PBEsol run on Mg₂AgLi in Fm3̄m, at 8 GPa finished: volume per atom = 15.9 A^3/atom
PET-OMat-S (machine-learned potential) run on LuBiTi₂O₆ in P4/mmm, at 2 GPa finished: volume per atom = 12.0 A^3/atom